{"compound": "boundary diffusion of Cu in hcp Ru along the (10-13)[1-210] symmetric tilt boundary", "method": "r2SCAN meta-GGA", "remark": "this method missed its lab check", "E_seg relative to the most stable bulk Ru site (negative = bound) [eV]": -0.60}
{"compound": "monoclinic HfO2", "space_group": "P21/c", "system": "Tc on Hf's site, net spin 1 μB at charge +2 and 2 μB at charge +1", "method": "HISS", "remark": "the host also self-traps holes; such barriers missed their lab check, and real ones can be far lower", "hole capture barrier E_b (classical, CCD, initial charge state q = +1) [eV]": 0.01, "Marcus activation energy for hole capture by the defect in charge state +1 [eV]": 0.00}
{"compound": "2H-tungsten disulfide", "system": "palladium at the tungsten position, growth conditions chosen to minimise the dopant's formation energy, chemical potentials of -0.85 eV (Pd) and -2.56 eV (W) referenced to the elements", "method": "r²SCAN+rVV10 with HSE06 band edges", "remark": "the defect may not keep this charge in a larger cell; not checked against measurements", "formation energy in the +2 charge state with the Fermi level at the valence band maximum [eV]": 3.83, "formation energy in the -3 charge state with the Fermi level at the valence band maximum [eV]": 7.34, "formation energy in the -4 charge state with the Fermi level at the valence band maximum [eV]": 9.28}
{"compound": "extra Li atom in hydrogenated amorphous silicon carbide (SiC:H) with 42% H", "system": "E_F = E_g/2 above the VBM", "method": "r2SCAN meta-GGA", "remark": "not checked against measurements; the glass is a bond-switching model", "ground-state charge state [e]": 1}
{"compound": "clean CoO(100) surface", "system": "reaction Co* + BBr3(g) → [1 B in Co's place, with 1 Br adsorbed]* + CoBr2(g) at a top Co atom (originally bonded to 5 O), periodic surface cell, 1.42 nm² in area", "method": "RPBE//r²SCAN+rVV10", "remark": "not checked against measurements", "reaction energy for the conversion step [eV]": -2.17}
{"compound": "Ir(111), with a quarter layer of O in fcc hollows (2×2)", "system": "surface Ir atom (bonded to 9 Ir, and to O of the adsorbate; 1.2 Å below the adsorbate-free surface's top heavy atom; one of 2 alike) beside reacted CF3COOH (split into C2F3O2 (on Ir) and H (on O)), coverage 0.98 per nm²", "method": "r²SCAN+rVV10", "remark": "other products may be lower", "shortest Ir–Ir bond length [Å]": 2.66, "longest Ir–Ir bond [Å]": 2.76, "Ir–O bond length to the adsorbate [Å]": 2.11}
{"compound": "InCu4Sc", "space_group": "F-43m", "method": "r²SCAN + Boltzmann transport with electron-phonon scattering", "remark": "this method missed its lab check on Hall coefficients for a constant mean free path", "ordinary low-field Hall coefficient R_H at 295 K (negative for electrons) [×10⁻¹⁰ m³/C]": -203, "Hall mobility limited by electron-phonon scattering at T = 295 K [cm² V⁻¹ s⁻¹]": 680}
{"compound": "a 6-atom W cluster on Mo(110)", "system": "unreacted with the surface", "method": "r²SCAN+rVV10", "remark": "this method missed its lab check", "energy of the heaped or upright form less the flat-lying form [eV]": 2.05}
{"compound": "adsorbed Ir cluster of size n = 2 on Si(111) whose top Si atoms each carry one H", "system": "minimum-energy geometry found, adsorbate–surface reaction allowed", "method": "r²SCAN+rVV10", "remark": "this method missed its lab check; it reacts with the surface, and a lower structure may well be missing", "cluster binding energy per atom vs. separated adatoms on the surface (positive = bound) [eV]": 0.68, "E/atom above the bulk metal [eV]": 1.71, "E_b = (E_slab + n E_atom − E_cluster/slab)/n [eV]": 5.86}
{"compound": "Li and P co-doped wurtzite AlN (4.17% and 4.17% of cation sites, respectively)", "system": "stress-free, Al44Li2P2N48 SQS supercell, one configuration, monodomain", "method": "DFT (PBEsol)", "remark": "not checked against measurements", "elastic stiffness C11 [GPa]": 358, "elastic stiffness C12 [GPa]": 129, "elastic stiffness C13 [GPa]": 103, "elastic stiffness C33 [GPa]": 333, "elastic stiffness C44 [GPa]": 107}
{"compound": "4H-silicon carbide", "system": "titanium interstitial, total magnetic moment 1 μB for q = +3 and 2 μB for q = +2", "method": "r2SCAN meta-GGA", "remark": "this method missed its lab check", "(+3/+2) level relative to the valence band maximum [eV]": 0.38, "(+3/+2) level's depth below the conduction band minimum [eV]": 2.22}
{"compound": "clean Cu(111)", "system": "reaction HfCl4 → HfCl3* + Cl* at a full inhibitor layer of ethanol (bound by EtOH → C2H5O* + ½ H2; 4.7 per nm²), 1.48 nm² surface unit cell, gas-phase pressure of 10 Pa", "method": "transition-state theory on rev-vdW-DF2//r²SCAN+rVV10", "remark": "not checked against measurements; from a constrained structure, not a true saddle; includes a rearrangement of the surface; the inhibitors move aside, over an unknown barrier; the top may be a constrained point on the way into the layer; with estimated vibrations", "log10 of the net turnover frequency in s⁻¹ at 150 °C, neglecting competing reactions": -2.3, "log10 of the net turnover frequency in s⁻¹ at 250 °C, neglecting competing reactions": -1.6, "log10 of the net turnover frequency in s⁻¹ at 350 °C, neglecting competing reactions": -1.1}
{"compound": "W(110) with 3.5×10¹⁴ cm⁻² Br adsorbed on the terrace", "system": "etch step *WBr + *Br → WBr2(g) (the W is an adatom, and takes Br from the terrace), periodic surface cell, 1.13 nm² in area", "method": "RPBE//r²SCAN+rVV10", "remark": "not checked against measurements; its electronic state is in doubt", "reaction energy to the adsorbed products, before desorption [eV]": 0.02}
{"compound": "amorphous InZnO_x (In/Zn = 1/1)", "system": "O atom (bonded to 3 In and 1 Zn; to 3 In without the defect; 2.57 Å from the defect) at interstitial H (charge -1; as H on metal; nearest metals In at 1.8 Å, In at 2.0 Å, In at 2.9 Å, In at 2.9 Å and In at 3.0 Å)", "method": "LAK on r²SCAN geometries", "remark": "such values missed their lab check; a learned potential made the glass; usually not the lowest form at this charge", "nuclear quadrupole coupling constant C_Q of ¹⁷O [MHz]": 2.02}
{"compound": "Si3H8* + Cl* → SiH3SiH2SiH2* + HCl* on the Si-terminated IrSi(011) surface (b < a < c)", "method": "RPBE//rev-vdW-DF2", "remark": "only an estimate, as no saddle converged; further bonds break past the saddle", "activation energy relative to the separately adsorbed reactants [eV]": 0.57}
{"compound": "bare amorphous InGaZnO4 substrate", "system": "C atom (bonded to 3 H and In; C-In 2.18 Å) of intact adsorbed (3-dimethylaminopropyl)dimethylindium, adsorbate coverage of 0.86 per nm²", "method": "PBEsol ΔSCF on r²SCAN+rVV10 geometries", "remark": "its lab check passed, but had no case like this; one small patch, and a learned potential made the glass; partly dissociated, with a bond stretched by over 18%; at best metastable, as a reacted form is lower", "C 1s binding energy (referenced to the vacuum level of the adsorbate-free surface, calibrated to one measured line) [eV]": 290.23}